First-principles data

| Compound | Space group | System | Method | Magnetic moment of Rh (at the transition state) [μB] | Relaxation volume (at the transition state) [Å³] | Shortest Rh-Si distance (at the transition state) [Å] | Shortest Rh-Ti distance (at the transition state) [Å] |
|---|---|---|---|---|---|---|---|
| hexagonal Ti5Si3 | P63/mcm, #193 | vacancy-mediated Rh diffusion, on the Ti sublattice, in a pair with one Ti vacancy | r2SCAN meta-GGA | 0 | 0.8 | 2.26 | 2.56 |